First-principles data

With rev-vdW-DF2, we obtain for Bi(Te) (site 3 of 4) in hexagonal GST-147 [#164] (1-in-21 replacement) a cell length a of 4.303 Å, a lattice constant c of 23.44 Å, a mean distance between the dopant and its 6 nearest neighbours of 3.081 Å and a ΔV/V (per-atom volumes) of -0.457 %.
Calculations on cubic BTO [#221] with PBEsol yield a cell length a of 3.984 Å. When it is measured, a = 4 Å (cubic perovskite).
Calculations on VHfS4 [P2/m] with PBE+D3(BJ) yield a cell length a of 5.583 Å, a unit cell dimension b of 3.416 Å, a lattice constant c of 5.934 Å, a ρ of 5.249 g/cm³, a mean nearest-neighbour distance of 2.416 Å and a cell angle beta (conventional cell) of 90.13 degrees.
With PBE, we obtain for Pb(Li) (site 2 of 2) in lithium tetraselenophosphate [#121] (1-in-12 replacement) a cell length a of 5.968 Å, a lattice constant c of 11.14 Å, a mean distance between the dopant and its 4 nearest neighbours of 2.928 Å and a ΔV/V (per-atom volumes) of 4.993 %.
Calculations on Sr(Ba) in BaAgBi [#194] (1-in-8 replacement) with r²SCAN yield a cell length a of 4.974 Å, a lattice constant c of 9.278 Å, a mean distance between the dopant and its 12 nearest neighbours of 3.658 Å and a ΔV/V (per-atom volumes) of -1.185 %.
With PBE, we obtain for P substituting for O (next to 2 Nb and 1 Ta) in TaNbO5 [Pmn21] (1 in 20) a cell length a of 3.864 Å, a unit cell dimension b of 3.886 Å, a lattice constant c of 14.59 Å, a mean distance between the dopant and its 3 nearest neighbours of 2.584 Å and a ΔV/V (per-atom volumes) of 9.989 %.
Calculations on O(N) in willemite-II silicon nitride (1-in-16 replacement) with PBE yield a cell length a of 6.529 Å, a mean distance between the dopant and its 3 nearest neighbours of 1.841 Å and a ΔV/V (per-atom volumes) of 0.979 %.
Calculations on Mo(Nb) (next to 3 C and 3 N) in Nb3CN2 [#187] (1-in-12 replacement) with PBEsol yield a cell length a of 2.953 Å, a lattice constant c of 8.534 Å, a mean distance between the dopant and its 6 nearest neighbours of 2.207 Å and a ΔV/V (per-atom volumes) of -0.793 %.
With PBEsol, we obtain for a vanadium-on-titanium substitution in TiTaC2 [#166] (1-in-7 replacement) a cell length a of 3.090 Å, a lattice constant c of 15.07 Å, a mean distance between the dopant and its 6 nearest neighbours of 2.147 Å and a ΔV/V (per-atom volumes) of -0.743 %.
With PBE, we obtain for B substituting for Ge in Si4GeC3 [P-43m] (1 in 4) a cell length a of 4.626 Å, a mean distance between the dopant and its 4 nearest neighbours of 1.928 Å and a ΔV/V (per-atom volumes) of -3.765 %.
Calculations on reidite (zirconium silicate) with r²SCAN yield a cell length a of 4.742 Å and a lattice constant c of 10.53 Å. As measured, it has a = 4.73, c = 10.48 Å (scheelite-type, high-pressure phase).
With PBE+D3(BJ), we obtain for Sn2S3Se [#156] (biaxially strained by +1% in the (0001) plane) a cell length a of 3.746 Å and a lattice constant c of 11.65 Å.
Calculations on Mg5Zn [#10] with PBEsol yield a cell length a of 5.344 Å, a unit cell dimension b of 3.146 Å and a lattice constant c of 14.85 Å.
With PBE, we obtain for Mg4CdO5 [I4/m] a cell length a of 6.926 Å and a lattice constant c of 4.388 Å.
With r²SCAN, we obtain for Cd(In) in InGa2AlAs4 [#115] (1-in-4 replacement) a cell length a of 4.056 Å, a lattice constant c of 11.71 Å, a mean distance between the dopant and its 4 nearest neighbours of 2.614 Å and a ΔV/V (per-atom volumes) of -0.216 %.
Calculations on GaAlSb2 [#115] with PBEsol yield a cell length a of 4.336 Å and a lattice constant c of 6.130 Å.